First-principles data

crystal & system & theory & remark & result \\
\hline
α-cristobalite SiO$_{2}$(101) with a single-silanol density of 4.9 nm⁻² & band of the symmetric Si-C stretch of CH3 bonded to Si (one mode per cell) at the reacting site after the step Hf-O-H* + SiMe3(NMe2) → Hf-O-SiMe3* + HNMe2 (earlier: HfCl4 binds at O-H and loses Cl as HCl, then H2O replaces the grafted group's Cl with OH, releasing HCl (three times)), lateral cell size 1.6 nm² & DFT-PBEsol & not checked against measurements; another conformer than in r2SCAN+rVV10; a dipole slope is far from the other methods'; the product may have lower forms; rough, from few k-points & in-plane IR intensity per cell (x + y) 4.8 km/mol \\
amorphous InGaZnO$_{4}$ with a surface OH density of 6.9 nm⁻² & band of the scissor of CH2 bonded to C and N (mixed with the antisymmetric deformation of CH3 bonded to C; 2 modes per cell) at the reacting site before the step O-SiH2(NEt2)* + H2O → O-SiH2(OH)* + HNEt2 (earlier: SiH2(NEt2)2 binds at O-H and loses NEt2 as HNEt2), lateral cell size 1.2 nm² & r²SCAN+rVV10 & not checked against measurements; one small patch, and a learned potential made the glass & surface-normal component of the infrared intensity per cell 4.3 km/mol \\
β-Si3N4(0001) with 6.0 NH2 and 6.0 NH per nm² & band of the N-H stretch of weakly hydrogen-bonded NH2 bonded to Si (one mode per cell) at the reacting site after the step N-H* + HfI4 → N-HfI3* + HI, 1.5 nm² cell & DFT-PBEsol & not checked against measurements; the product may have lower forms; rough, from few k-points & in-plane IR intensity per cell (x + y) 100 km/mol \\
hydroxylated m-HfO$_{2}$($\bar{1}$11) (2.3 terminal OH and 2.3 μ-OH per nm²) & band of the umbrella of CH3 bonded to In (2 modes per cell) at the reacting site after the step O-H* + InMe3 → O-InMe2* + CH4, lateral cell size 1.3 nm² & r²SCAN+rVV10 & not checked against measurements; noisy force constants; the product may have lower forms & surface-normal component of the infrared intensity per cell 1.6 km/mol \\
clean Ir(111) surface & band of the symmetric C-H stretch of CH3 bonded to Al and Ir (one mode per cell) at the reacting site before the step Cl* + AlMe2* → AlMe2Cl (earlier: AlMe2Cl monomer dissociates at its bond to Cl), lateral cell size 1.0 nm² & r²SCAN+rVV10 & not checked against measurements & surface-normal component of the infrared intensity per cell 5.1 km/mol \\
otherwise H-saturated Si(110) surface & band of the Si-H stretch of SiH bonded to three Si (2 modes per cell) beside the reacting site before the step SiH3CH3(g) → SiH3* + CH3* (at two bonded surface atoms (bare Si and bare Si)), lateral cell size 1.3 nm² & DFT-PBEsol & not checked against measurements & surface-normal component of the infrared intensity per cell 12 km/mol \\
hydroxylated α-Al$_{2}$O$_{3}$(0001) (15.3 bridging OH/nm²) & band of the Al-O stretch of OH bonded to two Al and Mo (mixed with the Al-O stretch of O bonded to two Al and Mo; one mode per cell) at the reacting site after the step O-H* + O-MoF5* → (O)2MoF4* + HF (earlier: MoF6 binds at O-H and loses F as HF), lateral cell size 1.4 nm² & DFT-PBEsol & not checked against measurements; the product may have lower forms; less sure, as it couples to atoms that were held; rough, from few k-points & in-plane IR intensity per cell (x + y) 8.5 km/mol \\
AlN(10$\bar{1}$0) slab with a single H adsorbed on every top-layer N and a single NH$_{2}$ on every top-layer Al & band of the N-C stretch of CH3 bonded to N (mixed with the N-C stretch of CH2 bonded to C and N; C-C stretch of CH3 bonded to C; the highest in wavenumber of 3 such; one mode per cell) at the reacting site after the step N-H* + Hf(NEtMe)4 → N-Hf(NEtMe)3* + HNEtMe, lateral cell size 0.9 nm² & rev-vdW-DF2 & not checked against measurements; the product may have lower forms & surface-normal component of the infrared intensity per cell 1.8 km/mol \\
clean Mo(110) surface & band of the in-plane vibration of H bonded to three Mo (mixed with the up-and-down vibration of H bonded to three Mo; 2 modes per cell) at the reacting site after the step BH3 → BH2* + H*, lateral cell size 1.1 nm² & rev-vdW-DF2 & not checked against measurements; the product may have lower forms & surface-normal component of the infrared intensity per cell 0.3 km/mol \\